First-principles data

| Crystal | System | Functional | Remark | Initial-state O 1s core-level binding energy shift relative to the O average in the defect-free film [eV] | Initial-state O 1s core-level shift (CLS) from the same atom's binding energy in the pristine structure [eV] |
|---|---|---|---|---|---|
| amorphous InGaZnO4 | O atom (bonded to 3 In and 1 Ga; 3.27 Å from the defect) at an O vacancy holding one H (charge +1; as H on metal; the missing O was bonded to 1 In, 1 Ga and 2 Zn; nearest metals Ga at 1.9 Å, Zn at 2.3 Å, Zn at 2.4 Å, In at 2.5 Å and Zn at 3.2 Å) | r2SCAN | not checked against measurements; a learned potential made the glass; without the cell's charged background, about 0.2 eV higher per unit of positive charge; with the core hole its sign may differ | 0.34 | 0.22 |